Calculated properties

We ran r²SCAN+rVV10 on Br6 Cs3 Sb1 in P4$_{2}$/m and found that its electron density of states mass is 0.82 m_e, its effective density of conduction states at 300 K is 1.9e+19 per cm³, its distance to the next conduction band is 0.12 eV, its hole mass is 3.8 m_e, its hole density of states mass is 6.1 m_e and its effective density of valence states at 300 K is 3.8e+20 per cm³.

When BaRhIn intermetallic in C2/m is calculated with r2SCAN, the colour CIELAB (L*) is 77, the colour CIELAB (a*) is 3, the colour CIELAB (b*) is 4 and the colour CIELAB (C*) is 5.

When the strontium platinum boride SrPt$_{6}$B$_{2}$ in P6/mmm is calculated with r2SCAN (remark: metallic, and in good metals electrons carry most of the heat), the electronic thermal conductivity by Wiedemann Franz at 300 K is 87 W/(m K), the bulk over shear modulus is 3.52, the longitudinal sound speed is 4.11 km/s, the transverse sound speed is 1.87 km/s, the mean sound speed is 2.10 km/s, the Debye temperature is 245 K and the minimum lattice thermal conductivity is 0.67 W/(m K).

When Sc$_{3}$Ru$_{2}$PtGa$_{3}$ intermetallic in P$\bar{6}$2m is calculated with r2SCAN, the states at Fermi level with spin-orbit coupling is 0.61 per eV per atom.

When the zinc gold fluoride ZnAuF$_{6}$ in R$\bar{3}$ is calculated with HSE06, the sizes of the largest moments within atomic spheres (Au) is 0.42 μB and the sizes of the largest moments within atomic spheres (F) is 0.19 μB.

We ran r2SCAN on NbPd4Zn5 in P4/mmm and found that its width of hyperbolic range is 0.00 eV and its mean interband ε2 from 800 to 2500 nm is 43.

When A15 V$_{3}$As in Pm$\bar{3}$n is calculated with r2SCAN, the unscreened plasma energy of free electrons is 2.40 eV, the sunlight absorbed by an opaque piece is 37 %, the daylight through a 10 nm film is 12 % and the mean interband ε2 from 800 to 2500 nm is 49.

When the potassium sodium vanadium fluoride K$_{2}$NaV$_{3}$F$_{12}$ in R$\bar{3}$ is calculated with r²SCAN+U shifted to the HSE06 gap, the refractive index at long wavelengths is 1.47, the electronic permittivity is 2.16, the refractive index at 589 nm is 1.49, the birefringence at long wavelengths is 0.035, the birefringence at 589 nm is 0.023 and the Abbe number is 21.

When the calcium chromium niobium oxide Ca$_{2}$CrNb$_{2}$O$_{8}$ in P$\bar{1}$ is calculated with HSE06, the calculated least direct gap is 2.84 eV.

When MgGa$_{2}$Al intermetallic in P4/mmm is calculated with r2SCAN, the mean Bader charge (Mg) is 1.58 e, the mean Bader charge (Ga) is -0.88 e and the mean Bader charge (Al) is 0.19 e.

We ran r²SCAN+rVV10 on C16H16N2 in Cc and found that its volume is 8.8 Å³ per atom.

When the lithium lead hafnium sulfide Li$_{2}$Pb$_{3}$HfS$_{6}$ in C2/m is calculated with r2SCAN, the mean electron mass is 0.83 electron masses.

We ran r2SCAN on the vanadium molybdenum boride V$_{2}$MoB$_{4}$ in Immm and found that its interband ε2 (0.5 eV) is 81, its interband ε2 (0.75 eV) is 54, its interband ε2 (1 eV) is 36, its interband ε2 (1.25 eV) is 31, its interband ε2 (1.5 eV) is 27 and its interband ε2 (2 eV) is 19.

When the uranium molybdenum oxide UMo$_{2}$O$_{8}$ in Pban is calculated with r²SCAN+U shifted to the HSE06 gap, the refractive index at 589 nm (along a) is 0.72, the refractive index at 589 nm (along b) is 2.78 and the refractive index at 589 nm (along c) is 2.48.

When Sc$_{4}$CoAg$_{3}$ intermetallic in P4/mmm is calculated with r2SCAN (remark: metallic, and in good metals electrons carry most of the heat), the bulk over shear modulus is 2.43, the longitudinal sound speed is 4.77 km/s, the transverse sound speed is 2.46 km/s, the mean sound speed is 2.75 km/s, the Debye temperature is 308 K and the minimum lattice thermal conductivity is 0.76 W/(m K).

We ran r2SCAN on F5 O1 Pb1 V1 in Pbcm and found that its hole mass (along c) is 0.41 m_e, its hole mass (along b) is 3.7 m_e and its hole mass (along a) is 7.5 m_e.